Simulation summary

r²SCAN predicts that CaZrC4 [P-1] has a DOS(EF) of 0.236 states/eV per atom.

PBEsol gives Fe5Co4Ni [Cmmm] (+0.8% biaxial strain in the (001) plane) an a of 3.972 Å, a unit-cell parameter b of 19.83 Å, a c-axis length of 2.790 Å, a density of 8.668 g/cm^3, a nearest-neighbor distance averaged over all atoms of 2.418 Å and a smallest first-neighbour distance of iron of 2.413 Å.

LAK gives Pb2HfZrO6 [P4/mmm] (remark: doubtful) a conduction-band effective mass of 0.30 m0.

PET-MAD-S 1.6 (machine-learned potential) gives GeHfO8SiW [P-1] (remark: without LO-TO splitting) a highest Γ-point phonon frequency of 850 1/cm.

PBEsol gives Ge6Si5C [P3m1] (at 20 GPa) a relative volume change of -15.29 %.

MACE-MPA-0 (machine-learned potential) gives AuInO2 [P3m1] an elastic stiffness constant C11 of 99.64 GPa, an elastic stiffness constant C12 of 95.83 GPa, an elastic stiffness constant C13 of 27.58 GPa, an elastic stiffness constant C33 of 38.94 GPa and an elastic stiffness constant C44 of -1.02 GPa.

PBE predicts that CHfN2Nb2 [P3m1] (+3% biaxial strain in the (0001) plane, other dimensions held) has a theoretical VBM–CBM gap of 0.00 eV.

PBE gives cubic aluminium phosphide a volume per atom of 20.9 Å³ per atom.

PBEsol predicts that In3Lu [Pm-3m] (remark: without LO-TO splitting) has a highest Γ-point phonon frequency of 143 1/cm.

r²SCAN gives KScTi2O6 [P4/mmm] (on the lattice of KScNb2O6) a nearest-neighbor distance averaged over all atoms of 2.125 Å and a ⟨d⟩ from the Ti site to its 6 NNs of 2.001 Å.

PBE predicts that rhombohedral LN [R3c] (at 1.5 GPa) has a softest optical mode frequency at q = 0 (negative if unstable) of 135.6 1/cm.

LDA predicts that zincite (zinc(II) oxide) (-1.5% biaxial strain in the (0001) plane) has a theoretical VBM–CBM gap of 0.72 eV. When unstrained ZnO (wurtzite, P63mc) is measured, the band gap is 3.2 eV.